## gaseous RhCp(chd)⁻, doublet, rearranged, anion of: (1,3-cyclohexadiene)(cyclopentadienyl)rhodium
ωB97X-D3(BJ) results
remark: the ion is at best metastable
distance between the closest pair of rhodium and carbon atoms: 2.060 angstrom

## gaseous Rh(EtCp)(cod), name: (1,5-cyclooctadiene)(ethylcyclopentadienyl)rhodium
ωB97X-D3(BJ) results
distance from the Rh centre to the nearest ligand C atom: 2.092 angstrom
maximum Rh–C distance (central atom to ligand): 2.282 angstrom
EtCp-Rh-cod angle: 178 degrees

## gaseous Rh(C4H6)⁻, singlet, anion of: (butadiene)rhodium
ωB97X-D3(BJ) results
remark: a ground state's spin is unsure
distance from the Rh centre to the nearest ligand C atom: 1.987 angstrom
maximum Rh–C distance (central atom to ligand): 2.252 angstrom

## gaseous Rh(EtCp)2⁻, triplet, anion of: bis(ethylcyclopentadienyl)rhodium
ωB97X-D3(BJ) results
remark: a ground state's spin is unsure
distance from the Rh centre to the nearest ligand C atom: 2.290 angstrom
maximum Rh–C distance (central atom to ligand): 2.571 angstrom
EtCp-Rh-EtCp angle: 180 degrees

## gaseous Rh(CO)2(NO)⁺, doublet, cation of: dicarbonyl(nitrosyl)rhodium
ωB97X-D3(BJ) results
distance from the Rh centre to the nearest ligand C atom: 1.863 angstrom
maximum Rh–C distance (central atom to ligand): 1.987 angstrom
Rh–N distance: 1.939 angstrom
C–Rh–C angle: 90 degrees
smallest C–Rh–N bond angle: 95 degrees
largest carbon–rhodium–nitrogen bond angle: 175 degrees

## gaseous RhCp(py), name: (cyclopentadienyl)(pyridine)rhodium
ωB97X-D3(BJ) results
distance from the Rh centre to the nearest ligand C atom: 2.206 angstrom
maximum Rh–C distance (central atom to ligand): 2.296 angstrom
Rh–N distance: 2.963 angstrom
Cp–Rh–N bond angle: 141 degrees